* Mn at the Σ13 (431)[-111] symmetric tilt grain boundary in fcc Cu, substituting for Cu 3.1 Å from the boundary plane, one solute atom per 0.98 nm²: r2SCAN (remark: this method missed its lab check) segregation energy from a substitutional site in bulk Cu (negative if bound) -0.10 eV
* Ge impurity at the coincidence interface of (111)-oriented Cu and (0001)-oriented Ru, 1 solute per 0.72 nm², 13:12 surface unit cell match, twist angle 16.1°, Ru strain -2.7% and -2.7%: RPBE (remark: not checked against measurements; an idealized interface, with no sites tried inside the Ru) segregation energy from a substitutional site in bulk Cu (negative if bound) (most stable site) -0.44 eV
* Al at the coincidence heterointerface of Cu(111) on Si-terminated 3C-SiC(111), solute replacing the most open Cu atom, one per 0.72 nm², 13:9 surface-cell coincidence, 13.9° rotation, strain on SiC -1.4% and -1.4%: r2SCAN (remark: not checked against measurements; an idealized interface, with no sites tried inside the SiC) segregation energy from a substitutional site in bulk Cu (negative if bound) 0.18 eV
* Si at the coincidence interface of Cu(111) with two sheets of graphene, substituting on the most open Cu site, one solute atom per 0.66 nm², matched at 12:13 surface cells, rotated by 16.1°, graphene strained by -1.5% and -1.5%: r2SCAN+rVV10 (remark: not checked against measurements; an idealized interface, with no sites tried inside the graphene) segregation energy from a substitutional site in bulk Cu (negative if bound) -0.40 eV
* Ti at the Cu(001)/TiN(001) coincidence interface, substitutional solute on the Cu sublattice at 3.0 Å from the interfacial plane, 0.83 nm² per solute, 13:9 supercell matching, rotation 33.7°, in-plane strain in TiN of 1.5% and 1.5%: r2SCAN (remark: not checked against measurements; an idealized interface, with no sites tried inside the TiN) segregation energy from a substitutional site in bulk Cu (negative if bound) -0.44 eV
* Ni at the coincidence interface between Cu(111) and bcc Ta(110), 1 solute per 0.78 nm², 14:10 surface unit cell match, twist angle 10.2°, Ta strain 3.1% and -2.7%: PBEsol (remark: not checked against measurements; an idealized interface, with no sites tried inside the Ta) segregation energy from a substitutional site in bulk Cu (negative if bound) (most stable site) -0.28 eV
* Bi segregant at the N-terminated Cu(111)/WC-type TaN(0001) coincidence interface, substitutional solute on the Cu sublattice at 0.8 Å from the interfacial plane, 0.66 nm² per solute, 4:3 supercell matching, rotation 30°, in-plane strain in TaN of -0.6% and -0.6%: r2SCAN (remark: not checked against measurements; an idealized interface, with no sites tried inside the TaN) segregation energy from a substitutional site in bulk Cu (negative if bound) 0.79 eV
* Nb at the coincidence interface of Cu(111) with β-Si3N4(0001), most stable interstitial site, one solute atom per 0.50 nm², matched at 9:1 surface cells, rotated by 0°, Si3N4 strained by -0.3% and -0.3%: r2SCAN (remark: not checked against measurements; an idealized interface, with no sites tried inside the Si3N4) segregation energy from a substitutional site in bulk Cu (negative if bound) -0.16 eV